When double perovskite Ba2MnWO6 (Fm-3m) is calculated with r2SCAN, the volume is 14 Å3/atom.

We ran PBEsol+DMFT at 600 K with no U on the anions, paramagnetic on MgFeGaO4 (Imma) (double counting: following, bands: pbesol, kelvin: 600) and found that its energy gap from paramagnetic DMFT is 2.1 eV, its maximum persistent local magnetic moment along one axis in the paramagnetic state (DMFT) is 4.64 μB and its maximum root-mean-square z component of the instantaneous local moment in DMFT is 4.67 μB.